Computed values

compound & case & theory & remark & N$_{contacts}$/A for Hf(film)–Ru(electrode) [per nm²] & minimum distance between Hf in the film and Ru in the electrode [Å] & average Hf(film)–Ru(electrode) contact distance [Å] \\
\hline
shorted metal-ferroelectric-metal structure of Pca2_1 Hf$_{0.5}$Zr$_{0.5}$O$_{2}$(111) with Ru(0001) as top and bottom electrodes & 6 cation planes thick, ordered alloy, hcp Ru strained to fit the film, abrupt single-domain model, polarization counted from cubic fluorite, with V in place of all the outermost cations and 1/2 O added for each outermost cation at its top interface, polarized away from the top interface, at the interface that the polarization points toward & r²SCAN+rVV10 & not checked against measurements & 13.3 & 3.00 & 3.31 \\